Simulation summary

Formula; Symmetry; Case; Method; Cell volume per atom [Å^3/atom]
As8Fe2MnPd; P2/m; -; GGA-PBE; 16.3
CaHf2O6Pb; P4/mmm; under 1.5 GPa pressure; PET-MAD-S 1.6 (machine-learned potential); 13.7